First-principles data

Sn₂Si₄C₅Ge (P3m1, no. 156)
functional: PET-OMat-S (machine-learned potential)
softest optical mode frequency at q = 0 (negative if unstable): 57.05 1/cm

w-BN (P6₃mc, no. 186), (0001)-plane biaxial strain: +0.75%
functional: GGA-PBEsol
softest optical mode frequency at q = 0 (negative if unstable): 468.3 1/cm
mean clamped-ion dielectric constant: 4.587
experiment: unstrained BN (cubic, F-43m): electronic permittivity = 4.5 (300 K)